With PBE+D3(BJ), we obtain for BiSb5S6 (space group P3m1) a formation energy of -0.30 eV/atom.

With r2SCAN meta-GGA, we obtain for Eu2SnTiO6 (space group P4/mmm) (remark: doubtful: it includes the strain energy of another functional's geometry) a formation energy of -2.96 eV/atom.

With MACE-MPA-0 (machine-learned potential), we obtain for Hf3SnO8 (space group Pmm2) a formation energy of -3.17 eV/atom.

Calculations on CuScF2I2 (space group P4mm) with BLYP (remark: doubtful: it includes the strain energy of another functional's geometry) yield a formation energy of -2.02 eV/atom.

With AM05, we obtain for HfZrTaN3 (space group P3m1) (remark: doubtful: it includes the strain energy of another functional's geometry) a formation energy of -1.78 eV/atom.

With r²SCAN+rVV10, we obtain for Rb2BiPb3 (space group R-3m) (remark: doubtful: it includes the strain energy of another functional's geometry) a formation energy of -0.30 eV/atom.

Calculations on Cr2PI (space group Pmn21) with DFT (PBE) yield a formation energy of 0.00 eV/atom.

Calculations on BaCl2 (space group P-3m1) with PBE+D3(BJ) yield a formation energy of -2.61 eV/atom. When BaCl2 (α, Pnma) is measured, the formation enthalpy is -858.6 kJ/mol, or -2.966 eV/atom (298.15 K, solution calorimetry).

Calculations on In2Al3BN6 (space group Cm) with SevenNet-0 (machine-learned potential) yield a formation energy of -0.68 eV/atom.

With DFT (PBEsol), we obtain for PbBe4SSe4 (space group Imm2) a formation energy of -0.65 eV/atom.

Calculations on ordered Ge0.5Si0.5O2 (space group I41md) with DFT (PBEsol) yield a formation energy of -2.16 eV/atom.

Calculations on ordered Ta0.5Nb0.5C (space group P-6m2) (ordered, space group P-6m2, 33% unlike pairs) with MACE-MPA-0 (machine-learned potential) yield a formation energy of -0.45 eV/atom.

With DFT (PBEsol), we obtain for W2MoO9 (space group P-3m1) a formation energy of -2.07 eV/atom.

Calculations on Zr3Sn3N8 (space group R-3m) with PET-OMat-S (machine-learned potential) yield a formation energy of -0.63 eV/atom.

With PBEsol+D3(BJ), we obtain for Mg2PBr (space group R3m) a formation energy of -0.77 eV/atom.

Calculations on NbN (space group Fm-3m) with PBE+SOC (remark: doubtful: it includes the strain energy of another functional's geometry) yield a formation energy of -0.98 eV/atom. In experiments on NbN (hexagonal), the formation enthalpy is -56.8 kcal/mol.

With r2SCAN meta-GGA, we obtain for ZrO2 (space group Pnma) (remark: doubtful: it includes the strain energy of another functional's geometry) a formation energy of -3.58 eV/atom. In the lab, ZrO2 (phase not stated) shows a formation enthalpy of -1097 kJ/mol (298 K).

With r2SCAN meta-GGA, we obtain for CuInW2O8 (space group P2) (remark: doubtful: it includes the strain energy of another functional's geometry) a formation energy of -2.00 eV/atom.

Calculations on Li4Ru3NiO8 (space group R-3m) with DFT (PBEsol) yield a formation energy of -1.34 eV/atom.

Calculations on Y3TaO7 (space group Cmme) with DFT (PBEsol) yield a formation energy of -3.29 eV/atom.

With DFT-LDA, we obtain for WSnMo2Te8 (space group P3m1) (remark: doubtful: it includes the strain energy of another functional's geometry) a formation energy of -0.13 eV/atom.

Calculations on Pb5C3Ge2 (space group P3m1) with DFT (PBE) yield a formation energy of 1.06 eV/atom.

Calculations on IrV3O8 (space group C2/m) with MS2 (remark: doubtful: it includes the strain energy of another functional's geometry) yield a formation energy of -2.11 eV/atom.

With DFT (PBE), we obtain for Li2Co12P7 (space group P-6) a formation energy of -0.65 eV/atom.